Computed values

compound & system & method & remark & result \\
\hline
otherwise H-covered Si(001)-2×1 & band of the Si-Cl stretch of Cl bonded to Si (2 modes per cell) at the reacting site after the step SiH2Cl2(g) → SiH2Cl* + Cl* (at the two atoms of one dimer (bare Si and bare Ge)), 2.4 nm² cell & GGA-PBEsol & not checked against measurements; the product may have lower forms & integrated IR absorption intensity per cell, polarised along the surface normal 53 km/mol \\
Ge(100)-(2×1), with one OH and one H on each dimer, and every OH on the same side of the row & band of the antisymmetric deformation of CH3 bonded to C (mixed with the scissor of CH2 bonded to C and N; 6 modes per cell) at the reacting site after the step O-H* + Hf(NEtMe)4 → O-Hf(NEtMe)3* + HNEtMe, 1.3 nm² cell & rev-vdW-DF2 & not checked against measurements; the product may have lower forms & integrated IR absorption intensity per cell, polarised along the surface normal 6.3 km/mol \\
α-cristobalite SiO2(101) with 4.9 single silanols per nm² & band of the bend of OH bonded to Si (mixed with the Si-O stretch of OH bonded to Si; 6 modes per cell) at the reacting site after the step O-H* + MoOCl4 → O-MoOCl3* + HCl, 1.6 nm² cell & rev-vdW-DF2 & not checked against measurements; the product may have lower forms & integrated IR absorption intensity per cell, polarised along the surface normal 110 km/mol \\
β-Si3N4(0001) with surface densities of 6.0 nm⁻² for NH2 and 6.0 nm⁻² for NH & band of the bend of NH bonded to two Si (2 modes per cell) at the reacting site before the step N-H* + Si(nPr)Cl3 → N-Si(nPr)Cl2* + HCl, lateral cell size 1.5 nm² & rev-vdW-DF2 & not checked against measurements & integrated IR absorption intensity per cell, polarised along the surface normal 18 km/mol \\
AlN(0001), with OH on three in four of the top Al atoms and H2O on the rest & band of the O-H stretch of hydrogen-bonded OH2 bonded to Al (the 6th highest in wavenumber of 6 such; one mode per cell), 1.0 nm² cell & rev-vdW-DF2 & not checked against measurements; the slab has an unscreened polarization field & integrated IR absorption intensity per cell, polarised along the surface normal 2.1 km/mol \\
pristine Ru(0001) & band of the N-H stretch of NH bonded to C and Ru (one mode per cell) at the reacting site after the step aniline → NHPh* + H* (aniline dissociates at a bond to H), lateral cell size 1.0 nm² & GGA-PBEsol & not checked against measurements; the product may have lower forms & integrated IR absorption intensity per cell, polarised along the surface normal 0.4 km/mol \\
m-HfO2(-111) surface without adsorbates & band of the Mo-O stretch of O bonded to Hf and Mo (the lower in wavenumber of 2 such; one mode per cell) at the reacting site after the step MoO2Cl2 → MoO2Cl* + Cl*, lateral cell size 1.3 nm² & GGA-PBEsol & not checked against measurements; the product may have lower forms; rough, from few k-points & per-cell infrared absorption intensity summed over x and y in the surface plane 450 km/mol \\
In2O3(111) (bixbyite, hydroxylated, 3.4 bridging OH/nm²) & band of the bend of OH bonded to three In (the lower in wavenumber of 2 such; 3 modes per cell), lateral cell size 1.8 nm² & rev-vdW-DF2 & not checked against measurements & integrated IR absorption intensity per cell, polarised along the surface normal 5.5 km/mol \\
hydroxylated α-Al2O3(0001), with 15.3 bridging OH per nm² & band of the twist of SiH2 bonded to Cl and O (mixed with the bend of OH bonded to two Al; one mode per cell) at the reacting site after the step O-H* + SiH2Cl2 → O-SiH2Cl* + HCl, 1.4 nm² cell & GGA-PBEsol & not checked against measurements; the product may have lower forms & integrated IR absorption intensity per cell, polarised along the surface normal 0.9 km/mol \\
OH-terminated amorphous InGaZnO4 (6.9 OH nm⁻²) & band of the bend of OH bonded to Ga and In (the 3rd highest in wavenumber of 3 such; 2 modes per cell), lateral cell size 1.2 nm² & r2SCAN+rVV10 & not checked against measurements; one small patch, and a learned potential made the glass & integrated IR absorption intensity per cell, polarised along the surface normal 8.4 km/mol \\